We ran PET-OMat-S (machine-learned potential) on Gd3S2F4 in I4/mmm (+3% uniaxial strain along [001]) and found that its E_strain is 5.204 meV per atom and its uniaxial stress σ (positive in tension) is 3.252 GPa.
We ran PET-OMat-S (machine-learned potential) on Gd2NiZn3 in Pmm2, #25 (under uniaxial strain of +1.5% in the [010] direction) and found that its E_strain is 1.088 meV per atom and its uniaxial stress σ (positive in tension) is 1.215 GPa.